Simulation summary

Within vdW-DF-C09, carbon substituting for nitrogen (CN) (next to 1 In, 3 Sc and 2 Y) in YSc4InN6 (space group #6) (1 out of 12) is found to have a computed gap between the highest occupied and lowest unoccupied levels of 0.000 eV.
Sb substituting for Sn (next to 1 Si and 3 Sn) in Si7Ge3Sn4 (space group P1) (1 in 8) was studied in HSE06 hybrid DFT, where its computed gap between the highest occupied and lowest unoccupied levels equals 0.000 eV.
Bismuth substituting for lead (BiPb) (site 4 of 5) in Pb5SnSSe5 (space group #1) (1 out of 15) was studied in DFT-LDA, where its computed gap between the highest occupied and lowest unoccupied levels equals 0.000 eV.
Mo3VTe8 (space group #187) was studied in DFT-LDA (remark: doubtful: the moment doesn't fit the electron count, so bands are partly filled on this k-mesh), where its computed gap between the highest occupied and lowest unoccupied levels equals 0.000 eV.
Within optB88-vdW, Ni substituting for S (site 2 of 3) in TiS3 (space group P21/m) (4.17% Ni) is found to have a computed gap between the highest occupied and lowest unoccupied levels of 0.150 eV.
Within GAM, a neutral H interstitial in CdSn5Te6 (space group C2/m) (36-atom cell) is found to have a computed gap between the highest occupied and lowest unoccupied levels of 0.000 eV.
Within HSE06 hybrid DFT, a neutral antimony-on-indium antisite defect (SbIn) (site 3 of 5) in ordered InP0.4Sb0.6 (space group #8) (40-atom simulation cell) is found to have a computed gap between the highest occupied and lowest unoccupied levels of 0.000 eV.
Lead substituting for vanadium (Pb_V) in CaV2O6 (calcium metavanadate) (space group #12) (1 out of 6) was studied in HSE06 hybrid DFT, where its computed gap between the highest occupied and lowest unoccupied levels equals 2.758 eV, its net magnetic moment of the simulation cell (spin only) equals 1 μ_B and its largest on-site spin moment equals 0.902 μ_B.
Within TASK, silicon substituting for antimony (SiSb) in U3Pd3Sb4 (space group #220) (x_Si = 6.25%) is found to have a computed gap between the highest occupied and lowest unoccupied levels of 0.000 eV.
Within MN15, titanium substituting for bismuth (TiBi) in LuBiO3 (space group #62) (x_Ti = 25%) is found to have a computed gap between the highest occupied and lowest unoccupied levels of 3.498 eV, a net magnetic moment of the simulation cell (spin only) of 1 μ_B and a largest on-site spin moment of 0.429 μ_B.
A neutral vacant phosphorus site (VP) (site 1 of 5) in Ga3Al3P5Sb (space group #156) (36-atom simulation cell) was studied in r2SCAN meta-GGA, where its computed gap between the highest occupied and lowest unoccupied levels equals 0.000 eV.
Phosphorus substituting for sulfur (PS) (8-fold site) in Rb6HgS4 (space group #186) (1 out of 16) was studied in DD-RSH-CAM, where its computed gap between the highest occupied and lowest unoccupied levels equals 2.501 eV, its net magnetic moment of the simulation cell (spin only) equals 1 μ_B and its largest on-site spin moment equals 0.342 μ_B.
Zn substituting for Al (13-fold site) in Mn3Al9Si (space group P63/mmc) (1 in 18) was studied in DFT (PBEsol) (remark: doubtful: the moment doesn't fit the electron count, so bands are partly filled on this k-mesh), where its computed gap between the highest occupied and lowest unoccupied levels equals 0.000 eV.
FeAl3 (iron trialuminide) (space group #136) was studied in DFT (PBEsol), where its computed gap between the highest occupied and lowest unoccupied levels equals 0.059 eV.
Copper substituting for gallium (CuGa) in alpha-gallium oxide (1 out of 16) was studied in DD-RSH-CAM, where its computed gap between the highest occupied and lowest unoccupied levels equals 5.230 eV, its net magnetic moment of the simulation cell (spin only) equals 2 μ_B and its largest on-site spin moment equals 1.286 μ_B.
Within DFT (PBEsol), a neutral tellurium interstitial (Te_i) in ordered SnS1.5Se0.25Te0.25 (space group #160) (24-atom simulation cell) is found to have a computed gap between the highest occupied and lowest unoccupied levels of 0.000 eV.